1. TaB2(0001) [P6/mmm]/Sr3V2O8(01-15) [R-3m] contact, coincidence cell 2: r2SCAN+rVV10 with HSE06 band edges (remark: this method failed a lab check: a barrier's change between two metals on one substrate) Schottky barrier Φn 0.944 eV, Schottky barrier Φp 4.29 eV
2. RbYS2(10-14) [R-3m] deposited on WSe2(0001) [P6_3/mmc]: r2SCAN+rVV10 with HSE06 band edges VBO (film − the substrate) -0.175 eV, CBO (film − the substrate) 1.63 eV
3. AlAs(110)/Lu interface: r2SCAN interface energy -1.61 J/m^2
4. Al2O3(01-12) [R-3c] with a NiGe(001) [Pnma] overlayer: r2SCAN+rVV10 shortest nearest-neighbor distance across the interface 1.92 angstrom, interface dipole barrier 0.774 eV